At the DFT (PBEsol) level, Sc2ZnO4 (R3m, no. 160) shows an elastic-constant Debye temperature T_D of 534.0 K. According to DFT (PBEsol), ZrTaRu2 (Fm-3m) has an elastic-constant Debye temperature T_D of 278.4 K. According to HSE06 hybrid DFT, BaSrTe2O6 (R-3, no. 148) has an elastic-constant Debye temperature T_D of 256.5 K. According to MACE-MPA-0 (machine-learned potential), Ba3SrHf2Se8 (C2, no. 5) has an elastic-constant Debye temperature T_D of 145.8 K. According to DFT (PBEsol), PoGa2S4 (I4/m, no. 87) has an elastic-constant Debye temperature T_D of 235.6 K. According to DFT (PBEsol), CsLiZnO2 (P3m1) has an elastic-constant Debye temperature T_D of 367.6 K. According to HSE06 hybrid DFT, YPt2Zn (P4/mmm, no. 123) has an elastic-constant Debye temperature T_D of 215.5 K. According to r2SCAN meta-GGA, MoIr2Cu (I4/mmm, no. 139) has an elastic-constant Debye temperature T_D of 387.3 K. According to SevenNet-l3i5 (machine-learned potential), AgCuGa2S2Te2 (C2, no. 5) has an elastic-constant Debye temperature T_D of 206.2 K. At the DFT (PBEsol) level, Ti3Si5C8 (P3m1, no. 156) shows an elastic-constant Debye temperature T_D of 720.3 K. According to PET-OMat-S (machine-learned potential), InAl3P2Sb2 (Cm, no. 8) has an elastic-constant Debye temperature T_D of 317.5 K. According to DFT (PBEsol), Lu2B2O4SeS (Cm, no. 8) has an elastic-constant Debye temperature T_D of 255.0 K.